Computed values

C<sub>26</sub>H<sub>30</sub>O<sub>19</sub> (space group C2) was studied in r2SCAN+rVV10, where its enthalpy of formation equals -0.54 eV per atom.
Within r2SCAN+rVV10, TiAg<sub>2</sub>Tl<sub>2</sub>Se<sub>4</sub> (space group C222) is found to have an enthalpy of formation of -0.65 eV per atom.
Within r2SCAN+U, Na2GaVF8 (space group Cmmm) is found to have an enthalpy of formation of -3.06 eV per atom.
Within r2SCAN meta-GGA, PtPdFeMg (space group F-43m) is found to have an enthalpy of formation of -0.47 eV per atom.